Calculated properties

Ba2AgZn3 [Cm, no. 8] was studied in r2SCAN, where its stiffness coefficient c11 equals 47.0 GPa, its stiffness coefficient c12 equals 26.6 GPa, its stiffness coefficient c13 equals 21.8 GPa, its stiffness coefficient c22 equals 49.1 GPa, its stiffness coefficient c23 equals 27.4 GPa and its stiffness coefficient c33 equals 46.9 GPa.

Within r2SCAN+rVV10, ordered Hg0.5Cd0.5Te [Cm, no. 8] is found to have a stiffness coefficient c11 of 68.4 GPa, a stiffness coefficient c12 of 28.1 GPa, a stiffness coefficient c13 of 32.4 GPa, a stiffness coefficient c22 of 65.3 GPa, a stiffness coefficient c23 of 35.7 GPa and a stiffness coefficient c33 of 60.4 GPa.